Simulation summary

K2Na2SeTe in P4mm was studied in MS-PBEl, where its enthalpy of formation equals -1.1 eV per atom.
Within HSE06, cubic TiCu3 in Fm-3m is found to have a C44 of 83.48 GPa and a Hill-averaged Poisson ratio of 0.382.
cubic W2GeSi in Fm-3m was studied in WC, where its electronic density of states near the Fermi level (within about 0.2 eV) equals 1.081 states/eV per atom and its avg. Fermi velocity vF equals 4.230 10⁵ m/s.
Within PBEsol, C11b Cr2Al (+0.8% (110) biaxial strain) is found to have an average volume per atom of 12 Å³ per atom.
Within LDA, AgPt3 in Pmmm (on the lattice of RhPt3) is found to have an electronic density of states near the Fermi level (within about 0.2 eV) of 1.238 states/eV per atom and an avg. Fermi velocity vF of 3.117 10⁵ m/s.
trigonal Zr2CrN in P-3m1 was studied in r²SCAN, where its electronic density of states near the Fermi level (within about 0.4 eV) equals 0.616 states/eV per atom, its polycrystalline shear modulus in the Voigt-Reuss-Hill approximation equals 81.79 GPa, its Hill-averaged Young's modulus equals 195.6 GPa, its C11 equals 254.0 GPa, its C12 equals 71.68 GPa and its C13 equals 35.87 GPa.
Within PBEsol, rhombohedral NaZnSH in R-3m is found to have an enthalpy of formation of -0.6 eV per atom.
tetragonal GaAl2P3 in I-4m2 was studied in GFN1-xTB (tight binding), where its average volume per atom equals 22 Å³ per atom.
Li4AgAu3O4 in C2/m was studied in RS-DDH, where its computed minimum direct band gap equals 1.907 eV.
trigonal TaW4Ru in P-3m1 was studied in LAK, where its enthalpy of formation equals 0.0 eV per atom.
RbNaMgSe2 in I-4m2 was studied in PBEsol, where its orientationally averaged effective hole mass (harmonic average) equals 1.106 m0, its polycrystalline shear modulus in the Voigt-Reuss-Hill approximation equals 8.63 GPa, its Hill-averaged Young's modulus equals 22.67 GPa, its C11 equals 47.10 GPa and its C12 equals 11.00 GPa.
MnVF6 in R-3 was studied in PBEsol (remark: without LO-TO splitting), where its ω_max(Γ) equals 514 1/cm.
orthorhombic B3Sb2P in Cmc2_1 was studied in PBEsol, where its largest normal-mode wavenumber at the simulation cell's Brillouin-zone center equals 745.7 1/cm and its alloy formation enthalpy from the P63mc parent compounds BP and BSb equals 35.37 meV per atom.
Within SevenNet-0 (machine-learned potential), rhombohedral CuScSi2O6 in R32 (remark: without LO-TO splitting) is found to have an ω_max(Γ) of 808 1/cm.
Within RPA@r2SCAN, Sr3PbSe4 in P4/mmm is found to have an enthalpy of formation of -1.9 eV per atom.
rhombohedral MgMn3AuSn in R3m was studied in PBEsol (remark: not the ground state; doubtful), where its enthalpy of formation equals 0.2 eV per atom.
cubic MnFePtGa in F-43m (using the MnFeNiGa cell parameters) was studied in r²SCAN, where its net magnetic moment μ equals 1.1 Bohr magnetons per atom.
hexagonal CuInBi in P6_3mc was studied in r²SCAN, where its cell length a equals 4.432 Å, its lattice constant c equals 8.405 Å, its calculated density equals 8.996 g/cm^3 and its mean NN distance equals 2.749 Å.
tetragonal NaAgTe in P4/nmm was studied in PET-OMAD-S (machine-learned potential), where its lowest optical phonon frequency at Γ (imaginary shown as negative) equals 27.43 1/cm.
Within mBEEF, trigonal RbPdO6Br in P312 (remark: doubtful) is found to have an orientationally averaged effective hole mass (harmonic average) of 4.210 m0.
Within optB88-vdW, monoclinic InGaB2N3Sb in Cm (remark: doubtful: it includes the strain energy of another functional's geometry) is found to have an enthalpy of formation of -0.4 eV per atom.
Within PET-OMAD-S (machine-learned potential), rhombohedral Ge7S5Se2 in R-3m is found to have a bulk modulus B0 of 69 GPa.
trigonal CsPbTlCl6 in P312 (+2% (11-20) biaxial strain) was studied in HSE06, where its computed minimum direct band gap equals 3.144 eV.
orthorhombic TaTiZn4 in Pmmm (using the ZrTiZn4 cell parameters) was studied in SOGGA, where its electronic density of states near the Fermi level (within about 0.2 eV) equals 0.648 states/eV per atom.